Calculated properties

Q: What does DFT-r2SCAN give for GeSi4C4Sn in I-4?
A: The volume is 13.1 Å³/atom.

Task: estimate the DFT-PBEsol result for Pt$_2$CuSi in C2/m, no. 12.
Answer: volume 13.5 Å³/atom

Task: estimate the DFT-PBEsol result for HfNb2CN2 in Immm.
Answer: elastic Debye temperature 564.8 K

Q: What does DFT-PBEsol give for AgRbF$_5$ in C2/m, no. 12?
A: The bulk modulus is 19 GPa.